Calculated properties

Compound & Symmetry & System & Theory & Remark & Result & measured \\
\hline
tetragonal IrPt₄ & I4/m & (001) surface plane, 5.9 Å film & PBEsol & doubtful: it includes the strain energy of another functional's geometry & surface energy per unit area 2.44 J m-2 & - \\
orthorhombic antimony selenide & Pnma & free-standing 2D crystal, 2 layers & r2SCAN+D4 & - & EA 4.18 eV & Sb2Se3 (Pnma): electron affinity 4.15 eV \\
tetragonal AuCuAl₄ & I422 & (100) surface plane, 9.2 Å film & PBEsol & - & DOS near EF (about ±0.2 eV) 0.292 states/eV per atom & - \\
orthorhombic TiNbW₂Al₁₂ & Fmmm & Hg-on-Al substitution (HgAl) (next to 8 Al, 1 Nb, 1 Ti and 2 W), 1 in 24 & PBEsol & - & length of lattice vector a 7.588 Å; cell parameter along the b axis 7.628 Å; lattice parameter c 16.91 Å; ⟨d⟩ from the doped site to its 12 NNs 2.826 Å; relative variation of the volume per atom 0.897 % & - \\
monoclinic HfSnS₂Se₂ & Pm & free-standing 2D crystal, 1 layer & rev-vdW-DF2 & doubtful: it includes the strain energy of another functional's geometry & E_f -0.85 eV atom⁻¹ & - \\
trigonal NaCaLaI₆ & P312 & (112̄0) surface plane, 11.9 Å film & PBE & - & avg. NN distance rNN 3.098 Å; geometric slab thickness excluding atomic radii 11.70 Å; smallest interatomic separation 2.950 Å & - \\
SnSi2 & Imma & (110) surface, 7.7 Å film, hydrogen-capped & PBE & - & surface energy referenced to the bulk and molecular H₂ 0.145 J m-2 & - \\
Cd5HgS6 & Cm & neutral Cd vacancy (site 1 of 5), 24-atom cell, from the pure elements & PBEsol & - & E_f 3.77 eV & - \\
tetragonal thallium gallium telluride & I4/mcm & (101) surface plane, 7.9 Å film & PBE & - & ionization potential (IP) 4.58 eV & - \\
monoclinic ZrSnS₄ & P2/m & - & PET-OMat-S+D3(BJ) (machine-learned potential) & - & Voigt–Reuss–Hill shear modulus 23.01 GPa; modulus of elasticity (Hill average) 57.94 GPa; VRH Poisson's ratio 0.259 & - \\
Li2CrO3 & Cc & (010) surface, 8.4 Å film & LDA & - & EA 4.92 eV & - \\
FeAsS & P21/c & (010) surface, 14.0 Å film & HSE06 & doubtful: the step to a band edge, which was taken from another method's bands, may not hold here & calculated lowest direct band-gap energy E_dir 1.061 eV & bulk FeAsS (P21/c): band gap 0.78 eV \\
rhombohedral GaFe₃O₆ & R3 & - & PBE+U & - & calculated energy band gap 0.65 eV & - \\
tetragonal Nb₄CrN₅ & I4/mmm & (110) surface plane, 8.6 Å film & PBEsol & not the ground state; doubtful & DOS near EF (about ±0.2 eV) 0.470 states/eV per atom; largest local magnetic moment (spin contribution) 2.151 Bohr magnetons & - \\
rhombohedral InGa₂Al₂As₅ & R3m & (112̄0) surface plane, 8.1 Å film & PET-MAD-S 1.6 (machine-learned potential) & - & surface energy per unit area 0.69 J m-2 & - \\
Ru5Rh2 & C2/m & (100) surface, 13.2 Å film & PBEsol & - & electron work function 4.82 eV & - \\
Li2TaNbO6 & R3 & - & PW91 & - & mean atomic volume 11.5 Å³/atom & - \\
HfTiGe2Si2 & F222 & - & PET-OMat-S (machine-learned potential) & - & Voigt–Reuss–Hill shear modulus 83.66 GPa; modulus of elasticity (Hill average) 203.9 GPa; VRH Poisson's ratio 0.218; longitudinal sound speed in the polycrystalline material 5.634 km s⁻¹; isotropic aggregate VS 3.381 km s⁻¹; Debye temperature derived from elastic moduli 440.3 K & - \\
Sc2AlN3 & - & (001) film, about 13 Å thick, with Y for the outermost Sc & PBE & - & EA 1.71 eV & - \\
triclinic SnGeSi₈C₁₀ & P1 & - & r²SCAN & doubtful: it includes the strain energy of another functional's geometry & energy relative to the composition-weighted average of SnSi₄C₅ and GeSi₄C₅ in their Cm forms 5.255 meV/atom & - \\
cubic hafnium silicate & F4̄3m & - & HSE06@PBE & - & calculated lowest direct band-gap energy E_dir 6.398 eV & - \\
rhombohedral Ta₂MoN₃ & R32 & - & PBE & doubtful: it includes the strain energy of another functional's geometry & energy relative to the composition-weighted average of MoN and TaN in their P6̄m2 forms -3.654 meV/atom & - \\
trigonal K₂PtC₂ & P3̄m1 & (112̄0) surface plane, 10.2 Å film & PBEsol & - & calculated energy band gap 0.61 eV & - \\
WMoTe4 & P-6m2 & Sc substituting for Mo, 1 in 4 & r2SCAN+rVV10 & - & ΔE_sub -0.69 eV & - \\